First-principles data

- the Σ73 (981)[-111] symmetric tilt grain boundary in fcc Ir: r²SCAN (remark: not checked against measurements; a lower structure may exist) work of separation into two free surfaces 4.82 J m-2